formula; case; theory; result
one Ne atom on free-standing graphene with one O_4V_2 centre (a divacancy whose 4 rim atoms are O); translocation transition state; r2SCAN+rVV10; widening of the opening (mean in-plane move of the nearest O atoms away from the guest) 0.13 Å
one Ar atom on free-standing pristine monolayer InSe; translocation transition state; r2SCAN+rVV10; "widening of the opening (mean in-plane move of the nearest In atoms away from the guest) 0.32 Å; widening of the opening (mean in-plane move of the nearest Se atoms away from the guest) 0.44 Å"